First-principles data

Be8PO7 (Cc), middle pair / HLE17 / total spin moment ms of the cell: 2 μB / max. atomic spin moment ms: 0.394 μB
C3S (P63mc), neutral V_O center (site 3 of 3), 36-atom cell, from the pure elements / MACE-MPA-0 (machine-learned potential) / formation enthalpy: 6.11 eV
corundum-type dititanium trioxide, In_Ti center, 1 in 16 / DFT-HSE06 (remark: doubtful: a missing or small moment may come from starting with too little spin, or none) / DOS near EF (about ±0.4 eV): 0.101 states/eV per atom
Al2Ga5Sb7 (R3m) / DFT-HSE06 / theoretical widest band gap in the vicinity of the Fermi level: 0.941 eV / theoretical HOMO-LUMO gap: 0.941 eV
SrRh2Zn (R-3m), (11-20) surface, 10.9 Å film / vdW-DF2 / theoretical electronic band gap: 0.00 eV
Rb4I7Cl (Amm2) / DFT (LDA) / heat of formation: -1.40 eV/atom
AlRu2P (Cmcm), (100) slab, 7.7 Å film / DFT-HSE06 (remark: doubtful: it includes the strain energy of another functional's geometry) / surface energy σ: 2.22 J m-2
Ir8In (I4/mmm), Ni substituting for Ir (next to 2 In and 10 Ir), 1 in 24 / r2SCAN+rVV10 (remark: doubtful: it includes the strain energy of another functional's geometry) / substitution energy E_sub: -0.12 eV